crystal & space group & method & volume [Å³ per atom] \\
\hline
tetragonal Sr-Mg-Pd compound SrMgPd & P4/nmm, No. 129 & r2SCAN & 25.7 \\
tetragonal CuZnPS$_4$ & I$\bar{4}$, No. 82 & HSE06 & 19.3 \\